Within binary-encounter-Bethe (BEB) theory on Hartree-Fock orbitals with an ωB97M-V threshold, gaseous CH2I2 (name: diiodomethane) (remark: not checked against measurements) is found to have a peak total electron-impact ionization cross section of 13.0 Å² and an electron energy at the peak of the ionization cross section of 57 eV.
gaseous VS (name: vanadium monosulfide) was studied in binary-encounter-Bethe (BEB) theory on Hartree-Fock orbitals with an ωB97M-V threshold (remark: not checked against measurements; its ionization threshold is unsure; Hartree-Fock's electronic state may differ from DFT's), where its peak total electron-impact ionization cross section equals 8.88 Å² and its electron energy at the peak of the ionization cross section equals 53 eV.
gaseous ZrHF2 (name: difluorohydridozirconium) was studied in binary-encounter-Bethe (BEB) theory on Hartree-Fock orbitals with an ωB97M-V threshold (remark: not checked against measurements; Hartree-Fock's electronic state may differ from DFT's), where its peak total electron-impact ionization cross section equals 6.40 Å² and its electron energy at the peak of the ionization cross section equals 92 eV.
Within binary-encounter-Bethe (BEB) theory on Hartree-Fock orbitals with an ωB97M-V threshold, gaseous ZrCl3(OCH2CF3) (name: trichloro(2,2,2-trifluoroethoxo)zirconium) (remark: not checked against measurements; Hartree-Fock's electronic state may differ from DFT's) is found to have a peak total electron-impact ionization cross section of 19.1 Å² and an electron energy at the peak of the ionization cross section of 88 eV.